Simulation summary

When the reaction [C6H6N]H* + Ru(EtCp)2 → [C6H6N]Ru(EtCp)* + EtCpH (Ru(EtCp)2 = bis(ethylcyclopentadienyl)ruthenium) at a full inhibitor layer of aniline (bound by aniline → aniline*; 3.3 per nm²), less one molecule per cell, on amorphous HfO2 with 6.7 F per nm² (1.19 nm² cell, gas at 10 Pa) is calculated with transition-state theory on r2SCAN+rVV10 (remark: not checked against measurements; one patch of a glass that a learned potential made; other bonds change too; the slab has a lower form; with estimated vibrations), the Arrhenius desorption energy E_des of the gaseous product, T = 250 °C is 0.91 eV, the log10 of the product desorption prefactor in s⁻¹ (250 °C) is 18.3 and the log10 of the rate coefficient for desorption of the gaseous product in s⁻¹ at 250 °C is 9.5.

We ran transition-state theory on HSE06-D3(BJ)//r2SCAN+rVV10 on the reaction N-H* + Ru(EtCp)2 → N-Ru(EtCp)* + EtCpH (Ru(EtCp)2 = bis(ethylcyclopentadienyl)ruthenium) at a full inhibitor layer of (3-aminopropyl)triethoxysilane (bound by APTES → SiC9H22NO3* + H*; 1.7 per nm²), less one molecule per cell, on amorphous Si3N4 with 4.3 NH2 and 4.3 NH per nm² (1.16 nm² cell, gas at 10 Pa) (remark: not checked against measurements; its edge-sharing tetrahedra may be unusually reactive; one patch of a glass that a learned potential made; the separated products may be too high; the slab has a lower form; with estimated vibrations) and found that its Arrhenius desorption energy E_des of the gaseous product, T = 250 °C is 0.75 eV and its log10 of the rate coefficient for desorption of the gaseous product in s⁻¹ at 250 °C is 11.2.

We ran transition-state theory on rev-vdW-DF2//r2SCAN+rVV10 on the reaction C4H7O2* + H2O → nPrCOOH + OH* at a full inhibitor layer of butanoic acid (bound by nPrCOOH + OH* → C4H7O2* + H2O; 3.4 per nm²) on a-SiO₂ (4.1 OH/nm²) (1.45 nm² supercell, gas pressure 10 Pa) (remark: r2SCAN+rVV10 missed its lab check on layers' densities and losses; one patch of a glass that a learned potential made; the slab has a lower form) and found that its Arrhenius desorption energy E_des of the gaseous product, T = 250 °C is 0.97 eV and its log10 of the rate coefficient for desorption of the gaseous product in s⁻¹ at 250 °C is 9.7.